1. Hf on Si's site near the interface of SiO2 on Si3N4, 1.3 Å into the amorphous SiO2 from interface 2, at a site bonded to 1 N + 3 O: r2SCAN (remark: one site in one model; shallow levels aren't counted) stable charge across the gap of amorphous Si3N4 0.00 e